First-principles data

substitutional In on an Al site near the amorphous Al2O3/amorphous InGa3Zn2O8 interface, site in the amorphous Al2O3 film, 1.4 Å off interface 1, CN = 4 (O)
functional: HISS
remark: one site in one model; shallow levels aren't counted
stable charge across the gap of amorphous InGa3Zn2O8: 0.00 e